Compound & Symmetry & System & Method & Result & measured \\
\hline
orthorhombic VNiP & No. 62 & double counting: fixed, kelvin: 600 & PBEsol+DMFT at 600 K with a fixed double counting, paramagnetic & DMFT gap in the paramagnetic phase 0.0 eV; m*/m_DFT from DMFT 1.4; electronic specific heat coefficient γ per formula unit from dynamical mean-field theory 5.5 mJ/(mol K²); largest long-time local moment (z component, paramagnetic DMFT) 0.4 μ_B; largest unscreened (instantaneous) local moment along one axis within DMFT 1.95 μ_B & - \\
orthorhombic CaBi₃ & No. 51 & - & DFT-r2SCAN & volume per atom 31.9 Å³ per atom & - \\
monoclinic CaFe₁₁O₁₆ & No. 6 & - & r2SCAN+U & volume per atom 11.2 Å³ per atom & - \\
triclinic Sr₃Co₂O₅(OH)₂ & No. 2 & - & r2SCAN+rVV10 & mass density 5.01 g/cm^3; cohesion energy 4.97 eV atom⁻¹ & - \\
monoclinic RbScInSe₃ & No. 12 & - & r2SCAN+rVV10 & theoretical smallest valence-to-conduction band separation at the same k-point 1.78 eV & - \\
Cs3Fe2Cl9 & P-3m1 & - & r2SCAN+U & formation energy from the elements -1.64 eV atom⁻¹ & - \\
trigonal Bi₃Mn₄O₁₂(NO₃) (bismuth manganese oxynitrate) & No. 149 & - & r2SCAN+U+rVV10 fit to orders, Monte Carlo & Néel temperature T_N from a fit to the energies of magnetic orderings 8 K & - \\
rhombohedral Cs₂AgCrI₆ & No. 166 & - & r2SCAN+rVV10 & formation energy from the elements -1.04 eV atom⁻¹ & - \\
tetragonal NaLiCu₂S₂ & No. 111 & - & DFT-HSE06 & formation energy from the elements -0.73 eV atom⁻¹ & - \\
rhombohedral Ac₂NiPdO₆ & No. 148 & - & r2SCAN+rVV10 & net magnetic moment μ 0.00 Bohr magnetons per atom & - \\
tetragonal Cs₂NaSe₂ & No. 139 & - & DFT-PBE & net magnetic moment μ 0.00 Bohr magnetons per atom & - \\
Heusler DyPd₂In & - & - & DFT-r2SCAN & formation energy from the elements -0.89 eV atom⁻¹ & - \\
layered α-lithium aluminate & - & - & DFT-HSE06 & theoretical band gap 8.45 eV & - \\
orthorhombic Cs₃Co₂O₅ & No. 19 & transition: Curie & r2SCAN+U fit to orders & mean-field T_C from exchange constants fitted to the energies of magnetic configurations 919 K; Curie–Weiss temperature Θ_CW from exchange parameters fitted to magnetic orderings -957 K; spin-wave bandwidth from exchange constants fitted to magnetic orderings 123 meV; D_sw (energy-mapping method) 1507 meV Å² & - \\
scheelite-type strontium molybdate & No. 88 & - & DFT-r2SCAN & elastic shear modulus 36 GPa; elastic modulus 92 GPa & shear modulus 33 GPa, Young's modulus 87 GPa \\
trigonal MnCoGa₂ & No. 164 & - & DFT-r2SCAN & mass density 7.45 g/cm^3; cohesion energy 3.62 eV atom⁻¹; density of states at the Fermi level 0.297 per eV per atom & - \\